{"formula": "CaCuGe", "sg": "#187", "xc": "DFT-r2SCAN", "photon-energy span of the optically clear window above the lowest-lying plasmon mode [eV]": 0.20, "width of the energy window where the principal components of Re ε differ in sign [eV]": 0.29, "C* (CIE L*C*h)": 11, "lightness index L*": 73, "CIELAB a*": 9, "yellowness (b*)": -7}
{"formula": "Sr2Bi2IBr", "sg": "P4mm", "xc": "DFT-r2SCAN", "photon-energy span of the optically clear window above the lowest-lying plasmon mode [eV]": 0.00, "width of the energy window where the principal components of Re ε differ in sign [eV]": 2.19, "C* (CIE L*C*h)": 45, "lightness index L*": 80, "CIELAB a*": -3, "yellowness (b*)": 45}
{"formula": "Ca2BrF2", "sg": "P4/nmm", "xc": "DFT-r2SCAN", "photon-energy span of the optically clear window above the lowest-lying plasmon mode [eV]": 3.63, "width of the energy window where the principal components of Re ε differ in sign [eV]": 1.26, "C* (CIE L*C*h)": 8, "lightness index L*": 25, "CIELAB a*": 0.00, "yellowness (b*)": -8}
{"formula": "MgAgSb", "sg": "F-43m", "xc": "DFT-r2SCAN", "photon-energy span of the optically clear window above the lowest-lying plasmon mode [eV]": 0.03, "width of the energy window where the principal components of Re ε differ in sign [eV]": 0.00, "C* (CIE L*C*h)": 8, "lightness index L*": 73, "CIELAB a*": 1, "yellowness (b*)": -8}
{"formula": "Ba2SrO2", "sg": "P-3m1", "xc": "DFT-r2SCAN", "photon-energy span of the optically clear window above the lowest-lying plasmon mode [eV]": 0.90, "width of the energy window where the principal components of Re ε differ in sign [eV]": 0.19, "C* (CIE L*C*h)": 43, "lightness index L*": 56, "CIELAB a*": 19, "yellowness (b*)": 38}
{"formula": "Cs2Au", "sg": "#225", "xc": "DFT-r2SCAN", "photon-energy span of the optically clear window above the lowest-lying plasmon mode [eV]": 1.18, "width of the energy window where the principal components of Re ε differ in sign [eV]": 0.00, "C* (CIE L*C*h)": 71, "lightness index L*": 48, "CIELAB a*": 53, "yellowness (b*)": 47}
{"formula": "Li2SnBi", "sg": "#225", "xc": "r2SCAN+rVV10", "photon-energy span of the optically clear window above the lowest-lying plasmon mode [eV]": 0.00, "width of the energy window where the principal components of Re ε differ in sign [eV]": 0.00, "C* (CIE L*C*h)": 2, "lightness index L*": 97, "CIELAB a*": 0.00, "yellowness (b*)": 2}
{"formula": "Cs6HgC48", "sg": "P6/mmm", "xc": "DFT-r2SCAN", "photon-energy span of the optically clear window above the lowest-lying plasmon mode [eV]": 0.72, "width of the energy window where the principal components of Re ε differ in sign [eV]": 1.06, "C* (CIE L*C*h)": 63, "lightness index L*": 60, "CIELAB a*": 29, "yellowness (b*)": 56}
{"formula": "ZrF3", "sg": "#193", "xc": "DFT-r2SCAN", "photon-energy span of the optically clear window above the lowest-lying plasmon mode [eV]": 4.08, "width of the energy window where the principal components of Re ε differ in sign [eV]": 3.34, "C* (CIE L*C*h)": 1, "lightness index L*": 66, "CIELAB a*": 0.00, "yellowness (b*)": 1}
{"formula": "Na3CaNiGe", "sg": "P4/nmm", "xc": "DFT-r2SCAN", "photon-energy span of the optically clear window above the lowest-lying plasmon mode [eV]": 0.00, "width of the energy window where the principal components of Re ε differ in sign [eV]": 0.00, "C* (CIE L*C*h)": 12, "lightness index L*": 85, "CIELAB a*": 3, "yellowness (b*)": 12}
{"formula": "Ca5Ga2N4", "sg": "#64", "xc": "DFT-r2SCAN", "photon-energy span of the optically clear window above the lowest-lying plasmon mode [eV]": 0.43, "width of the energy window where the principal components of Re ε differ in sign [eV]": 1.05, "C* (CIE L*C*h)": 5, "lightness index L*": 55, "CIELAB a*": 1, "yellowness (b*)": -5}
{"formula": "Ba2RhO4", "sg": "#139", "xc": "DFT-r2SCAN", "photon-energy span of the optically clear window above the lowest-lying plasmon mode [eV]": 0.15, "width of the energy window where the principal components of Re ε differ in sign [eV]": 0.79, "C* (CIE L*C*h)": 9, "lightness index L*": 48, "CIELAB a*": 8, "yellowness (b*)": 3}
{"formula": "Li2PbBi", "sg": "#225", "xc": "DFT-r2SCAN", "photon-energy span of the optically clear window above the lowest-lying plasmon mode [eV]": 0.00, "width of the energy window where the principal components of Re ε differ in sign [eV]": 0.00, "C* (CIE L*C*h)": 1, "lightness index L*": 95, "CIELAB a*": -1, "yellowness (b*)": 1}
{"formula": "NbMoS4", "sg": "#187", "xc": "DFT-r2SCAN", "photon-energy span of the optically clear window above the lowest-lying plasmon mode [eV]": 0.17, "width of the energy window where the principal components of Re ε differ in sign [eV]": 0.29, "C* (CIE L*C*h)": 9, "lightness index L*": 66, "CIELAB a*": 0.00, "yellowness (b*)": -9}
{"formula": "SrCuGe", "sg": "#194", "xc": "DFT-r2SCAN", "photon-energy span of the optically clear window above the lowest-lying plasmon mode [eV]": 0.00, "width of the energy window where the principal components of Re ε differ in sign [eV]": 0.65, "C* (CIE L*C*h)": 8, "lightness index L*": 84, "CIELAB a*": -5, "yellowness (b*)": 7}
{"formula": "CaScO2", "sg": "#141", "xc": "DFT-r2SCAN", "photon-energy span of the optically clear window above the lowest-lying plasmon mode [eV]": 2.96, "width of the energy window where the principal components of Re ε differ in sign [eV]": 0.00, "C* (CIE L*C*h)": 65, "lightness index L*": 88, "CIELAB a*": -8, "yellowness (b*)": 64}
{"formula": "SrCu2O3", "sg": "#47", "xc": "DFT-r2SCAN", "photon-energy span of the optically clear window above the lowest-lying plasmon mode [eV]": 0.00, "width of the energy window where the principal components of Re ε differ in sign [eV]": 2.20, "C* (CIE L*C*h)": 15, "lightness index L*": 62, "CIELAB a*": 3, "yellowness (b*)": 15}
{"formula": "Au4Zn3Al5", "sg": "#215", "xc": "DFT-r2SCAN", "photon-energy span of the optically clear window above the lowest-lying plasmon mode [eV]": 0.00, "width of the energy window where the principal components of Re ε differ in sign [eV]": 0.00, "C* (CIE L*C*h)": 40, "lightness index L*": 92, "CIELAB a*": -7, "yellowness (b*)": 39}
{"formula": "Cu3Te2Se", "sg": "#59", "xc": "r2SCAN+rVV10", "photon-energy span of the optically clear window above the lowest-lying plasmon mode [eV]": 0.00, "width of the energy window where the principal components of Re ε differ in sign [eV]": 0.00, "C* (CIE L*C*h)": 63, "lightness index L*": 81, "CIELAB a*": 11, "yellowness (b*)": 62}
{"formula": "NaCa3Ag2O6", "sg": "Cm", "xc": "r2SCAN+rVV10", "photon-energy span of the optically clear window above the lowest-lying plasmon mode [eV]": 0.00, "width of the energy window where the principal components of Re ε differ in sign [eV]": 1.74, "C* (CIE L*C*h)": 16, "lightness index L*": 56, "CIELAB a*": 5, "yellowness (b*)": 16}
{"formula": "CsCu2S2", "sg": "I4/mmm", "xc": "r2SCAN+rVV10", "photon-energy span of the optically clear window above the lowest-lying plasmon mode [eV]": 0.61, "width of the energy window where the principal components of Re ε differ in sign [eV]": 0.41, "C* (CIE L*C*h)": 34, "lightness index L*": 57, "CIELAB a*": -19, "yellowness (b*)": 29}
{"formula": "CsGaAs", "sg": "#187", "xc": "DFT-r2SCAN", "photon-energy span of the optically clear window above the lowest-lying plasmon mode [eV]": 0.00, "width of the energy window where the principal components of Re ε differ in sign [eV]": 0.60, "C* (CIE L*C*h)": 13, "lightness index L*": 57, "CIELAB a*": -9, "yellowness (b*)": -9}
{"formula": "HfZrSiI2", "sg": "#156", "xc": "r2SCAN+rVV10", "photon-energy span of the optically clear window above the lowest-lying plasmon mode [eV]": 0.00, "width of the energy window where the principal components of Re ε differ in sign [eV]": 1.16, "C* (CIE L*C*h)": 6, "lightness index L*": 58, "CIELAB a*": -6, "yellowness (b*)": 0.00}
{"formula": "Hg2AuSbF6", "sg": "#148", "xc": "r2SCAN+rVV10", "photon-energy span of the optically clear window above the lowest-lying plasmon mode [eV]": 0.00, "width of the energy window where the principal components of Re ε differ in sign [eV]": 2.66, "C* (CIE L*C*h)": 17, "lightness index L*": 84, "CIELAB a*": -4, "yellowness (b*)": 16}